r2SCAN+rVV10 run on Rb₂SnCl₆ (111)/BAs (111)B interface finished: W_sep = 0.666 J/m^2, shortest nearest-neighbor distance across the interface = 1.86 Å, interfacial dipole energy = -0.834 eV